DFT results

r²SCAN predicts that an O atom (bonded to 1 In, 1 Ga and 1 Zn; 1.96 Å from the defect) at an O vacancy holding two H (charge +2; as one H on metal and a hydroxyl; the missing O was bonded to 2 In, 1 Ga and 1 Zn; nearest metals Ga at 1.7 Å, Zn at 2.0 Å, In at 2.6 Å, In at 2.9 Å and Ga at 3.1 Å) in amorphous InGaZnO4 of low density (5.53 g/cm³) (remark: not checked against measurements; a learned potential made the glass; without the cell's charged background, about 0.2 eV higher per unit of positive charge; with the core hole its sign may differ) has an O 1s binding energy shift in the initial-state approximation, relative to the O mean in the pristine film of 0.21 eV and an initial-state chemical shift of the O 1s XPS binding energy from the same atom's defect-free value of 0.36 eV.